{"compound": "atomic P on the mixed Ni/Si-terminated NiSi(111) surface", "method": "r²SCAN+rVV10//rev-vdW-DF2", "remark": "the same calculation in rev-vdW-DF2 missed its lab check", "formation energy (reference species: PH3(g), H2(g)) [eV]": -1.31}
{"compound": "interstitial Cl in amorphous In-Ga-Zn oxide (In:Ga:Zn = 1:1:4)", "system": "mean over sites, Fermi level at the conduction band minimum, against ½Cl2", "method": "HISS", "remark": "a learned potential made the glass; not checked against measurements", "defect formation energy E^f[X^q] for q = -1 [eV]": -1.68}
{"compound": "O-vacancy defect near the interface between SiO2 and Si(110)", "system": "depth 2.6 Å from interface 2 into amorphous SiO2, site bonded to 2 Si, E_F at VBM(Si), relative to gas-phase O2 molecules", "method": "DFT-HSE06", "remark": "one site in one model; not checked against measurements", "E^f (q = 0) [eV]": 5.03}
{"compound": "flake-C10 adsorbed on Mo(321)", "system": "flake-C10: two fused rings of six bare carbon atoms", "method": "r²SCAN+rVV10//rev-vdW-DF2", "remark": "the same calculation in rev-vdW-DF2 missed its lab check", "formation energy (reference species: CH4(g), H2(g)) [eV]": 14.49}
{"compound": "interstitial H near the interface of amorphous HfO2 on amorphous InGaZn4O7", "system": "2.7 Å into the amorphous HfO2 from interface 1, bonded to 1 O at charge +1, bonded to 1 Ga + 1 Zn at charge -1, Fermi level at the VBM of amorphous InGaZn4O7, against H2 molecules", "method": "DFT-HSE06", "remark": "one site in one model; its depth differs with its charge; not checked against measurements", "E^f (q = -1) [eV]": 3.66}
{"compound": "N on O's site in amorphous In-Zn oxide (In:Zn = 1:2)", "system": "at an O site originally bonded to Zn at 1.95 Å, Zn at 2.03 Å, In at 2.12 Å, In at 2.51 Å, Fermi level at the conduction band minimum, against ½N2 and ½O2", "method": "HISS", "remark": "a learned potential made the glass; not checked against measurements, and a related check on crystals missed; one site in one model", "defect formation energy E^f[X^q] for q = -1 [eV]": 4.14}
{"compound": "Cl_O in amorphous Ga-Zn oxide (Ga:Zn = 1:5)", "system": "E_F = E_C, relative to ½Cl2 and ½O2, O site with Zn neighbors at 1.82, 2.05, 2.12 and 2.18 Å in the pristine host", "method": "HSE06 (relaxed in HSE06)", "remark": "a learned potential made the glass; not checked against measurements; one site in one model; in a larger cell the conduction band may take its electrons", "defect formation energy E^f[X^q] for q = -1 [eV]": 1.72}
{"compound": "F_i in a-In-Ga-Zn-O (In:Ga:Zn = 5:1:6)", "system": "site occupied as fluoride at defect charge -1, F bound 1.99 Å from Zn and 2.06 Å from In, electron chemical potential at the CBM, ½F2 reference state", "method": "DFT-HSE06", "remark": "a learned potential made the glass; not checked against measurements; one site in one model", "defect formation energy E^f[X^q] for q = -1 [eV]": -2.87}
{"compound": "CF3 adsorbed on Rh(111) already carrying 4.0 I adatoms per square nanometre", "system": "supercell area of 1.01 nm²", "method": "r²SCAN+rVV10//rev-vdW-DF2", "remark": "the same calculation in rev-vdW-DF2 missed its lab check on clean surfaces; the slab's lower magnetic state isn't used", "E_form (ref. HF(g), CH4(g), H2(g)) [eV]": 1.98, "adsorption energy relative to that on the clean surface (positive = destabilized) [eV]": -0.02}
{"compound": "Cl_O in amorphous In-Zn oxide (In:Zn = 5:1)", "system": "on a threefold O site with In neighbors at 2.04, 2.11 and 2.15 Å in the pristine host, Fermi energy at the conduction band edge, with respect to ½Cl2 and ½O2", "method": "DFT-HSE06", "remark": "a learned potential made the glass; not checked against measurements; one site in one model; includes a lasting rearrangement of the glass", "defect formation energy E^f[X^q] for q = -1 [eV]": 3.85}
{"compound": "cyclo[C(C(C)(CH))CHCHC(CH2)CHCH] adsorbed on Ru(0001)", "method": "r²SCAN+rVV10//rev-vdW-DF2", "remark": "the same calculation in rev-vdW-DF2 missed its lab check", "formation energy (reference species: CH4(g), H2(g)) [eV]": 9.55}
{"compound": "SiF2I on Co/Si-terminated CoSi(100)", "method": "RPBE//rev-vdW-DF2", "remark": "the same calculation in rev-vdW-DF2 missed its lab check", "ΔE_form (ref. HF(g), SiH4(g), HI(g), H2(g)) [eV]": -3.86}
{"compound": "Mo(NH)Br3 adsorbed on Mo/N-terminated β-Mo2N(001)", "method": "r²SCAN+rVV10//rev-vdW-DF2", "remark": "the same calculation in rev-vdW-DF2 missed its lab check; the program warned about an electronic state", "formation energy referenced to solid Mo and gas-phase HBr, NH3 and H2 [eV]": -6.21}
{"compound": "atomic O adsorbed on Al/Co-terminated CoAl(110)", "method": "optB88-vdW//rev-vdW-DF2", "remark": "the same calculation in rev-vdW-DF2 missed its lab check", "formation energy (reference species: H2O(g), H2(g)) [eV]": -0.92}
{"compound": "NH surface species on a CoSi2(111) slab with silicon termination", "method": "rev-vdW-DF2", "remark": "this method missed its lab check", "formation energy (reference species: NH3(g), H2(g)) [eV]": 0.29}
{"compound": "Ir(CH3NC(CH3)NCH2)(CO)2 adsorbed on Al/Ir-terminated IrAl(110)", "method": "rev-vdW-DF2", "remark": "this method missed its lab check", "ΔE_f (vs. Ir(s), CH4(g), NH3(g), H2O(g), H2(g)) [eV]": 6.55}
{"compound": "HCO* on the N-terminated ε-TaN(10-11) surface", "method": "rev-vdW-DF2", "remark": "this method missed its lab check", "E_form (ref. CH4(g), H2O(g), H2(g)) [eV]": -0.61}
{"compound": "SiH2SiH2 adspecies on the Si termination of C54 TiSi2(111)", "method": "rev-vdW-DF2", "remark": "this method missed its lab check", "formation energy (reference species: SiH4(g), H2(g)) [eV]": -0.56}
{"compound": "dmap adsorbed on Al-terminated θ-CuAl2(001)", "system": "dmap: 1-dimethylamino-2-propoxide", "method": "rev-vdW-DF2", "remark": "this method missed its lab check", "ΔE_form (ref. CH4(g), H2O(g), NH3(g), H2(g)) [eV]": 2.07}
{"compound": "Ga vacancy near the interface of Al2O3 on GaN(0001)", "system": "1.6 Å into the GaN from interface 2, the N face, (000-1), of GaN against Al2O3, at a site bonded to 4 N, Fermi level at the VBM of GaN, against α-Ga", "method": "HISS", "remark": "one site in one model; the defect moves or rebonds away from this site; a hybrid's energy for a metal is a doubtful reference; not checked against measurements", "E^f (q = +3) [eV]": 2.86, "E^f (q = +2) [eV]": 4.16, "E^f (q = +1) [eV]": 6.56}
{"compound": "Cl_O defect in a-In-Ga-Zn-O with a cation ratio of In:Ga:Zn = 2:2:1", "system": "E_F = E_CBM, chemical potentials from ½Cl2 and ½O2, O site with bonds of 1.93 Å to Ga, 2.09 and 2.15 Å to In and 2.15 Å to Zn before substitution", "method": "HSE06 (relaxed in HSE06)", "remark": "a learned potential made the glass; not checked against measurements; one site in one model; includes a lasting rearrangement of the glass", "defect formation energy E^f[X^q] for q = -1 [eV]": 3.35}
{"compound": "one N atom replacing one O atom in a-InGaZnO4", "system": "Fermi level at the conduction band edge, reference states ½N2 and ½O2, oxygen site with original nearest neighbors Ga (1.83 Å) and Zn (1.93, 1.96 Å)", "method": "HSE06 (relaxed in HSE06)", "remark": "a learned potential made the glass; not checked against measurements, and a related check on crystals missed; one site in one model", "defect formation energy E^f[X^q] for q = 0 [eV]": 4.34, "defect formation energy E^f[X^q] for q = -1 [eV]": 3.66}
{"compound": "molecular N2 trapped interstitially in an amorphous In/Ga/Zn oxide, In:Ga:Zn = 1:2:1", "system": "void-adjacent site where it sits as molecular N2 in charge state 0, neither N bonded to a metal, E_F at the CBM, relative to N2 gas", "method": "DFT-r2SCAN", "remark": "a learned potential made the glass; not checked against measurements; without dispersion; one site in one model", "defect formation energy E^f[X^q] for q = 0 [eV]": 0.70}
{"compound": "defect of charge +2 consisting of holes self-trapped as a peroxide in an amorphous oxide of indium, gallium and zinc in the atomic ratio 3:1:2", "system": "on atoms within a few Å of an O site at the top of the valence band, originally bonded to Ga at 1.97 Å, Zn at 1.97 Å, Zn at 2.01 Å, Zn at 2.03 Å, Fermi level at the conduction band minimum, against the perfect film", "method": "HISS", "remark": "a learned potential made the glass; not checked against measurements, and a related check on crystals missed; one site in one model", "defect formation energy E^f[X^q] for q = +2 [eV]": 3.49}
{"compound": "F_O in amorphous In-Ga oxide (In:Ga = 1:2)", "system": "at an O site originally bonded to Ga at 1.85 Å, In at 2.12 Å, In at 2.19 Å, Ga at 2.21 Å, Fermi level at the conduction band minimum, against ½F2 and ½O2", "method": "DFT-HSE06", "remark": "a learned potential made the glass; not checked against measurements; one site in one model; the ion has left its site, so it's more like an interstitial near a neutral vacancy", "defect formation energy E^f[X^q] for q = -1 [eV]": 0.91}
{"compound": "Al(N(CH3)2)3Cl adsorbed on the Al-terminated γ-TiAl(110) surface", "method": "r²SCAN+rVV10//rev-vdW-DF2", "remark": "the same calculation in rev-vdW-DF2 missed its lab check; the slab's lower magnetic state isn't used", "ΔE_f (vs. Al(s), CH4(g), NH3(g), HCl(g), H2(g)) [eV]": 1.31}
{"compound": "SiH2Cl adsorbed on Si-terminated Mo5Si3(110)", "method": "RPBE//rev-vdW-DF2", "remark": "the same calculation in rev-vdW-DF2 missed its lab check; some starts fell apart, so it may be short-lived", "E_form (ref. SiH4(g), HCl(g), H2(g)) [eV]": -1.54}
{"compound": "F on O's site in amorphous In-Ga-Zn oxide (In:Ga:Zn = 1:3:6)", "system": "mean over sites, Fermi level at the conduction band minimum, against ½F2 and ½O2", "method": "DD-PBE0", "remark": "a learned potential made the glass; not checked against measurements; some of its traps are shallow in r2SCAN, and may ionise in a larger cell", "defect formation energy E^f[X^q] for q = -1 [eV]": 0.06}
{"compound": "chemisorbed H atom on acac-modified Ir(111) (ligand density 3.1 nm⁻²)", "system": "1.61 nm² cell, acac: acetylacetonate", "method": "RPBE//rev-vdW-DF2", "remark": "the same calculation in rev-vdW-DF2 missed its lab check on clean surfaces; the layer rearranges into a lower form than its reference; the search may have missed a lower arrangement of the layer", "ΔE_f (vs. H2(g)) [eV]": -0.11}
{"compound": "Cl on O's site in amorphous In-Ga-Zn oxide (In:Ga:Zn = 2:1:2)", "system": "mean over sites, Fermi level at the conduction band minimum, against ½Cl2 and ½O2", "method": "DD-PBE0", "remark": "a learned potential made the glass; not checked against measurements; some of its traps are shallow in r2SCAN, and may ionise in a larger cell", "defect formation energy E^f[X^q] for q = -1 [eV]": 3.23}
{"compound": "N_O defect in a-In-Ga-Zn-O with a cation ratio of In:Ga:Zn = 1:4:1", "system": "O site, bond lengths before defect formation: 1.82 Å to Ga, 1.96 Å to Zn, 2.08 Å to In, ε_F at CBM, vs. ½N2 and ½O2", "method": "DFT-r2SCAN", "remark": "a learned potential made the glass; not checked against measurements, and a related check on crystals missed; a single hole may be bound too weakly; one site in one model", "defect formation energy E^f[X^q] for q = 0 [eV]": 4.49}
{"compound": "Ni(CH2CHCH2) adsorbed on Al/Ni-terminated NiAl(110) precovered with 12.8 Al per nm²", "system": "0.94 nm² cell", "method": "RPBE//rev-vdW-DF2", "remark": "the same calculation in rev-vdW-DF2 missed its lab check on clean surfaces", "E_f [reference phases: Ni(s), CH4(g), H2(g)] [eV]": 2.20}